Calculated properties

a (100)-oriented AgLa₂Sn₂ surface [P4/mbm, No. 127] (7.6 Å film) was studied in r2SCAN, where its vacuum work function equals 2.69 eV.